hexagonal MoN$_2$ (No. 187), Mg in an interstitial position (Mg$_{\mathrm{i}}$) by DFT (r2SCAN) -> relaxation volume of one Mg interstitial 11.8 Å³, difference in total cell magnetic moment (with minus without one interstitial Mg atom) 0.00 Bohr magnetons